First-principles data

Ge4Se3Te [P21/m], 2D sheet, 2 layers thick by DFT-LDA => E_vac − E_VBM 4.36 eV
Mg2Zn3SSe4 [Imm2] by HISS => computed minimum vertical band gap 3.249 eV, hole effective mass mh* harmonically averaged over directions 0.504 m_0
Pt4GeSi [P4/mmm], neutral Pt antisite on the Ge site, 24-site supercell by r2SCAN+SOC => DOS near EF (about ±0.4 eV) 0.373 states/eV per atom
Cu2ZnGeTe4 [I-4], W substituting for Cu (site 2 of 2), 1 in 8 by PET-OMat-S+D3(BJ) (machine-learned potential) => ΔE_sub 3.01 eV
ZnY2GeN4 [Fmm2] by r2SCAN meta-GGA => computed band gap Eg 1.05 eV
Y-Au-Ga compound Y3Au7Ga4 [P-1], neutral vacancy on the Y sublattice (site 1 of 2), 28-atom cell, chemical potentials of the pure elements by GGA-PBEsol => formation enthalpy 2.95 eV
Ti-Ru compound Ti3Ru [Immm] by HSEsol => computed band gap Eg 0.00 eV
GeCu2O4 [C2/c], substitutional Sn on the Ge site, substitution level 1/4 by GGA-PBEsol (remark: doubtful: it relaxed to a cell whose proportions differ from the given one's by over 8%) => ΔE_sub 0.70 eV
TaWSe4 (tantalum tungsten selenide) [Pmma], neutral vacancy on the W sublattice, 24-atom cell, chemical potentials of the pure elements by rVV10 => formation enthalpy 2.73 eV
Zr4TiN5 (zirconium titanium nitride) [I4/m], (110) surface plane, 5.0 Å slab by HSE03 => computed band gap Eg 0.00 eV
BaRuV2O8 (barium ruthenium vanadium oxide) [P-3m1], (10-10) surface plane, 4.8 Å slab by r2SCAN meta-GGA => avg. NN distance rNN 1.776 Å, slab thickness between the outermost nuclei 3.022 Å, minimum interatomic distance 1.639 Å
BaIrP [Cmce], (001) surface, 7.7 Å film by r2SCAN+SOC => computed band gap Eg 0.15 eV